Calculated properties

Compound, Space group, System, Functional, Remark, Result
zinc sulfide, #216, "silver interstitial at the S-core 30-degree Shockley partial, Burgers vector 1/6⟨112⟩, line along ⟨110⟩, glide plane (111), core structure: glide set, unreconstructed, one defect per 15.2 Å of line", r²SCAN, -, "nearest-neighbour distance of Ag in the bulk, charge state +1 2.56 Å; q_Löwdin(Ag), bulk, defect charge +1 0.56 e"
an extra Ag atom in hydrogenated amorphous silicon nitride (SiN:H) with 20% H, -, "charge +2, mean over cells' lowest sites", r²SCAN, this method missed its lab check; the glass is a bond-switching model; charge or spin leaves the guest in some cells; the guest binds to a flaw of the glass in some cells, separation of the silver atom from its closest neighbor 2.12 Å